First-principles data

[LAK on r2SCAN geometries] amorphous In-Zn oxide (In:Zn = 1:1), O atom (bonded to 2 In and 2 Zn; 3.74 Å from the defect) at an O vacancy with one H 2.3 Å away (charge -1; as H on metal; the missing O was bonded to 1 In and 3 Zn; the metals nearest to the vacant site are In at 1.5 Å, Zn at 1.7 Å, Zn at 1.9 Å, Zn at 2.4 Å and Zn at 3.4 Å) (remark: such values missed their lab check; a learned potential made the glass; it may ionize in a larger cell; metals trap two of the electrons, and in HSE06 such forms are almost never as stable as charge +1): nuclear quadrupole coupling constant C_Q of ¹⁷O = 3.32 MHz
[HSE06] beta-Ga2O3 [C2/m], Sr on Ga's site, charge 0, spin 1/2, on the Ga site with 6 O at a mean 2.00 Å, about C1 symmetry, nucleus: Ga with 6 O at 1.93 to 2.08 Å, 3.25 Å from the atom with the most spin (remark: a lower, rearranged state exists; the isotropic part lacks core polarization): ⁶⁹Ga principal hyperfine coupling constant (smallest in magnitude) = -26.6 MHz, intermediate-magnitude principal value of the ⁶⁹Ga hyperfine tensor = -27.4 MHz, largest-magnitude principal value of the ⁶⁹Ga hyperfine tensor = -27.9 MHz
[r2SCAN] low-density a-InGaZnO₄ (ρ = 5.53 g/cm³), Zn atom (bonded to 4 O; 3.34 Å from the defect) at interstitial H (charge -1; as H on metal; nearest metals Ga at 1.5 Å, Ga at 2.7 Å, Ga at 2.8 Å, Ga at 3.2 Å and Zn at 3.3 Å) (remark: not checked against measurements; a learned potential made the glass; usually not the lowest form at this charge; includes a lasting rearrangement of the glass; without the cell's charged background, about 0.2 eV higher per unit of positive charge; with the core hole its sign may differ): ΔE_B(Zn 1s, initial state) with respect to the pristine-film Zn average = 0.10 eV, Zn 1s BE shift (initial state only, same atom, defective minus pristine) = 0.08 eV
[r2SCAN-D4//ωB97X-D3(BJ)] product complex of the gas-phase protolysis Sc(Me-amd)3 + HI → Sc(Me-amd)2I + HMe-amd, singlet; HMe-amd: N,N'-dimethylacetamidine, Me-amd: N,N'-dimethylacetamidinate (remark: not checked against measurements): relative enthalpy at 298 K (vs. separated reactants) = -149.9 kJ/mol
[HSE06] a Si dangling bond (backed by three N) with added S near the interface of SiO2 on Si3N4, 6.8 Å into the amorphous Si3N4 from interface 1 (remark: one site in one model; one charge is only metastable; the glass itself may hold the carrier; a lower structure may be missing; the passivant doesn't stay bonded at the defect; the defect moves or rebonds away from this site; its rebonding leaves an atom further out short of a bond; this method missed its lab check): Fermi level above the amorphous Si₃N₄ VBM at which charge states +4 and +3 have equal formation energy = -0.35 eV
[PBEsol on r2SCAN geometries] Si0.5Ge0.5(100)-(2×1), with one Cl on each dimer atom, one impact of a neutral 35 eV Ar atom, incident along the normal, aimed at a point 0.1 Å from the middle of the widest gap between the top atoms, on a line that passes 1.85 Å from Ge 1.2 Å below the top and 0.23 Å from Ge 2.5 Å below the top, slab at 0 K (remark: not checked against measurements; the slab is thin for this impact; one trajectory, not a mean): net energy change of the relaxed slab plus any departed species at rest, relative to the pristine slab and the free projectile = 5.76 eV
[CCSD(T)//ωB97X-D3(BJ)] gas-phase dissociation PMe2(OSiMe3) → PMe(OSiMe3) + CH3 (remark: not checked against measurements): bond dissociation energy at 0 K = 3.07 eV
[HISS] diamond cubic Si [Fd3̄m, No. 227], pair made of interstitial carbon and aluminum on a lattice site, net spin 0 μB at charge +1 and 1 μB at charge 0, in a metastable form at charge 0 (remark: it has rearranged away from the named sites; the same atoms are lower as another defect; such barriers missed their lab check, and real ones can be far lower): Marcus-theory energy barrier to electron capture, initial charge +1 = 1.39 eV, Marcus barrier for hole capture in charge state 0 = 2.11 eV
[r2SCAN+rVV10] MFM capacitor at V = 0 (film: Pca21 ZrO₂ (001), both electrodes: TiN (111) with Ti termination), 8 cation planes thick, rock-salt TiN strained to fit the film, abrupt single-domain model, polarization counted from cubic fluorite, with 1 O added for each outermost cation at its top interface, polarized away from the top interface (remark: the same calculation in HSE06 missed its lab check): electron injection barrier at the electrode from which the polarization points away = 1.31 eV, n-type Schottky barrier with polarisation pointing towards the interface = 0.56 eV, hole barrier Φ_h at the interface with negative bound polarization charge = 3.12 eV, hole barrier height for polarization directed toward the interface = 3.87 eV
[r2SCAN ΔSCF] amorphous InGaZnO_x (In/Ga/Zn molar ratio 2/1/3), Zn atom (neighbours O at 1.94, 1.96, 2.01 and 2.10 Å; nearest metal Zn at 2.90 Å; 2.44 Å from the defect) at interstitial H (charge +1; as a hydroxyl; nearest metals Zn at 2.4 Å, Zn at 2.4 Å, In at 2.5 Å, In at 2.6 Å and In at 2.7 Å) (remark: not checked against measurements; a learned potential made the glass; without the cell's charged background, about 0.2 eV higher per unit of positive charge): XPS chemical shift ΔE_b of the Zn 2p level relative to its mean in the defect-free film = 0.34 eV
[binary-encounter-Bethe (BEB) theory on G0W0 levels//ωB97X-D3(BJ)] gaseous MoO(Me-amd), name: (N,N'-dimethylacetamidinato)oxomolybdenum (remark: not checked against measurements): electron-impact ionization rate constant (Maxwellian EEDF, T_e = 2 eV) = 1.3e-15 m³/s, electron-impact ionization rate constant (Maxwellian EEDF, T_e = 3 eV) = 7.3e-15 m³/s, electron-impact ionization rate constant (Maxwellian EEDF, T_e = 5 eV) = 3.7e-14 m³/s, electron-impact ionization rate constant (Maxwellian EEDF, T_e = 10 eV) = 1.7e-13 m³/s
[r2SCAN+rVV10] α-cristobalite SiO2(101) with 4.9 single silanols per nm², band of the symmetric N-H stretch of NH2 bonded to Hf (one mode per cell) at the reacting site after the step O-HfBr3* + NH3 → O-HfBr2(NH2)* + HBr (earlier: HfBr4 binds at O-H and loses Br as HBr), 1.6 nm² cell (remark: the product may have lower forms): average length of the bonds undergoing the stretching vibration = 1.015 Å, Cartesian spring constant between the bonded atoms along the internuclear axis = 41.2 eV/Å²
[r2SCAN] interstitial O atom close to the interface of a-Al₂O₃ with bixbyite-type In₂O₃(001), 2.7 Å into the amorphous Al2O3 from interface 2, bonded to 1 Al + 1 In + 1 O at charge +2, bonded to 2 Al + 2 In at charge -2 (remark: one site in one model; the defect moves or rebonds away from this site; not converged with the cell's size; its depth differs with its charge; the same calculation in HSE06 missed its lab check): spacing of the (q/q−1) and (q+1/q) charge transition levels, U_eff = ε(q/q−1) − ε(q+1/q), at q = 0 = 1.15 eV
[ωB97M-V//ωB97X-D3(BJ)] gas-phase ion-pair formation e⁻ + PhNMe2 → Ph⁻ + NMe2⁺ (rearranged) + e⁻, parent molecule: N,N-dimethylaniline (remark: not checked against measurements): E_th (thermochemical, 0 K) = 8.64 eV
[r2SCAN+rVV10] SH,H-co-terminated Ge(100)-(2×1), one SH and one H per dimer, with same-side placement of every SH in the row, etch step (*Ge)2(*GeH)Ge(SH) + H2O(g) → (*Ge)(*GeH)Ge(OH)(SH) + *GeH (H2O breaking the Ge-Ge back bond), at a site where one Ge atom starts bonded to S at 2.26, Ge at 2.45, Ge at 2.46, Ge at 2.50 Å, 1.28 nm² cell: interatomic Ge-O distance in the activated complex (bond made by the reaction) = 1.90 Å, interatomic Ge-H distance in the activated complex (bond made by the reaction) = 1.76 Å, oxygen-hydrogen distance in the transition-state geometry, for the bond that breaks = 1.26 Å, Ge···Ge separation in the transition state, a bond that is broken = 3.53 Å, lower bound on the imaginary frequency of the first-order saddle point = 826 1/cm
[r2SCAN + transition-state theory] hydrogen interstitial (H_i) in amorphous In-Ga oxide with In:Ga = 1:1, 180-atom sample no. 2 (remark: a learned potential made the glass; not checked against measurements): D(H⁺)/D(D⁺) at 100 °C = 1.4
[harmonic transition-state theory on RPBE//rev-vdW-DF2] reaction Ir(cod)(Cp)* → Ir(cyclo[CCH2CH2CHCHCH2CH2CH])(Cp)* + H* on Ir(111) precovered with 1.2 (Cp) per nm², 1.61 nm² cell, cod: 1,5-cyclooctadiene (remark: may be too fast, as any rise to the separated fragments isn't counted; the reactant is unbound in this method, so this means little): log10 of the forward rate coefficient in s⁻¹ at 200 °C = 3.6, log10 of the forward rate coefficient in s⁻¹ at 300 °C = 5.2, log10 of the forward rate coefficient in s⁻¹ at 400 °C = 6.4
[LDA + Kubo-Greenwood on PBEsol geometries] cubic TiN [Fm3̄m, No. 225], random substitution of nitrogen by fluorine, 12.0 per 100 lattice sites, or 24% of the N sites, atoms at rest, averaged over directions: residual resistivity ρ_0 = 110 μΩ·cm, residual resistivity per unit defect concentration = 9.2 μΩ cm per % of sites
[r2SCAN+rVV10] RuCp2 adsorbed on GaN(0001), with three Cl for every four top Ga atoms, coverage 0.95 per nm², intact (remark: the gap nearly closes, so it's sensitive to the cell and method; the slab has an unscreened polarization field): deformation energy of the surface = 0.00 eV, adsorbate distortion energy = 0.00 eV, adsorbate-surface interaction energy relative to the deformed fragments = -0.46 eV, nonlocal dispersion component of E_ads = -0.38 eV
[LAK on r2SCAN geometries] amorphous Ga-Zn-O with Ga:Zn = 1:5, O atom (bonded to 3 Zn; 2.80 Å from the defect) at an O vacancy holding two H (charge 0; as two H on metals; the missing O was bonded to 1 Ga and 3 Zn; nearest metals Zn at 1.6 Å, Ga at 2.0 Å, Zn at 2.2 Å, Zn at 2.3 Å and Ga at 3.3 Å) (remark: such values missed their lab check; a learned potential made the glass): nuclear quadrupole coupling constant C_Q of ¹⁷O = 4.06 MHz
[PBEsol ΔSCF on r2SCAN geometries] alpha-Al2O3 [R-3c], Hf on Al's site next to La on Al's site, charge +1, atom: O with 2 Al at 1.86 to 1.87 Å, 1 Hf at 2.07 Å and 1 La at 2.55 Å, 2.1 Å from the defect (remark: such values missed their lab check): E_B(O 1s) − E_B(O 1s, perfect crystal) = 0.00 eV
[HSE06] tetragonal ZrSiO₄ [I4₁/amd, No. 141], pair made of an aluminum atom occupying a silicon lattice site and an aluminum atom occupying a silicon lattice site, charge -1, spin 1/2, about Cs symmetry, nucleus: Al with 4 O at 1.73 Å, part of the defect, 3.3 Å from the atom with the most spin (remark: this charge is never the stable one): aluminum-27 nuclear quadrupole coupling eQV_zz/h = -9.69 MHz, asymmetry parameter η = 0.10, net unpaired spin inside the atomic Voronoi polyhedron = -0.001 electrons, site-projected net spin of p character (PAW sphere) = -0.001 electrons
[r2SCAN+rVV10//rev-vdW-DF2] Ru(Me-amd)2(CO)2 adsorbed on Ru(10-15) precovered with 1.8 Me-amd per nm², 1.69 nm² cell, Me-amd: N,N'-dimethylacetamidinate (remark: the same calculation in rev-vdW-DF2 missed its lab check on clean surfaces; an adsorbed state may be short-lived; it binds differently on the clean surface): ΔΔE_ads vs. clean surface (positive = weaker binding) = 1.63 eV
[ωB97M-V//ωB97X-D3(BJ)] gaseous MgPh2, name: diphenylmagnesium: Mg 3s AO contribution to the excess-electron MO (optimized anion) = 49 %, C 2p AO contribution to the excess-electron MO (optimized anion) = 11 %, C 2s AO contribution to the excess-electron MO (optimized anion) = 7 %, share of the attached electron's orbital in the relaxed anion not accounted for by the isolated atoms' occupied shells = 33 %, RMS radius of the excess-electron orbital in the relaxed anion = 2.6 Å
[r2SCAN] amorphous In-Zn-O with In:Zn = 1:3, Zn atom (bonded to 4 O; 3.46 Å from the defect) at interstitial H (charge -1; as H on metal; nearest metals Zn at 1.5 Å, Zn at 1.8 Å, Zn at 2.1 Å, Zn at 2.7 Å and Zn at 3.1 Å) (remark: such values missed their lab check; a learned potential made the glass; usually not the lowest form at this charge): ⁶⁷Zn quadrupolar coupling constant C_Q = -17.8 MHz, electric field gradient asymmetry parameter = 0.43
[PBEsol] cubic Ta [Im3̄m, No. 229], F interstitial at the 1/2⟨111⟩ 71° mixed dislocation, Burgers vector 1/2⟨111⟩, line along ⟨111⟩, glide plane (110), one defect per 8.5 Å of line: F nearest-neighbour distance in bulk = 2.05 Å, q_Löwdin(F), bulk = -0.28 e
[PBEsol] NiSi [Pnma], randomly placed Nb atoms on Ni sites, 6.2 per 100 lattice sites, or 12% of the Ni sites (remark: a cell changed shape, which a film might not allow; not fully relaxed): shortest Nb–Nb distance = 2.57 Å, closest Nb···Ni contact = 2.52 Å, closest Nb···Si contact = 2.42 Å, shortest Ni–Ni distance = 2.44 Å, closest Ni···Si contact = 2.17 Å, shortest Si–Si distance = 2.41 Å
[rev-vdW-DF2] adsorbed CH₂OH on Mo(321) (cyclopentadienyl precoverage 2.4 nm⁻²), 1.67 nm² cell (remark: this method missed its lab check on clean surfaces; the layer has a lower arrangement that the search missed): ΔE_f (vs. CH₄(g), H₂O(g), H₂(g)) = 0.90 eV
[r2SCAN ΔSCF on r2SCAN+rVV10 geometries] TiO₂(110) (rutile, clean surface), surface O atom (bonded to H and 2 Ti; level with the adsorbate-free surface's top heavy atom) beside the adsorbed product of the step H2 → H* + H* (H2 dissociates at a bond to H), coverage 0.87 per nm² (remark: the product may have lower forms): O 1s binding energy (referenced to the vacuum level of the adsorbate-free surface, calibrated to one measured line) = 537.21 eV, O 1s relative binding energy (substrate line set to zero) = 1.15 eV, initial-state O 1s chemical shift referenced to the substrate signal = -0.06 eV, final-state (screening) contribution to the O 1s binding energy shift from the substrate line = 1.21 eV
[PBE0-D3(BJ)/SMD//B3LYP-D4] aqueous Si-O scission with H₂F₃⁻ as the etching species (Si(OSiH₃)₃-OSiH₃ cluster for SiO₂), 3 further explicit waters, etchant at 1 mol/L, associative path (remark: this method missed its lab check; the change with temperature is unreliable): log10 of the Eyring rate constant per bond (s⁻¹) at 80 °C and 1 M etchant = 1.9
[RPBE on r2SCAN geometries] cubic AlAs [F4̄3m, No. 216], Al PKA, bonded to 4 As, 144-atom cell at 0 K, kicked along [0.27 -0.77 1], 48° from pointing at a bonded neighbour, on a line that passes 1.0 Å from the Al atom 3.9 Å ahead, one trajectory after a recoil of 10.9 eV (remark: not checked against measurements): trajectory maximum of E_pot − E_pot(perfect crystal) = 8.23 eV
[optB88-vdW//rev-vdW-DF2] HCHO adsorbed on Rh(111) precovered with 1.3 hfac per nm², 1.57 nm² cell, hfac: hexafluoroacetylacetonate (remark: the same calculation in rev-vdW-DF2 missed its lab check on clean surfaces; the clean surface's cell may differ in width): ΔΔE_ads vs. clean surface (positive = weaker binding) = -0.10 eV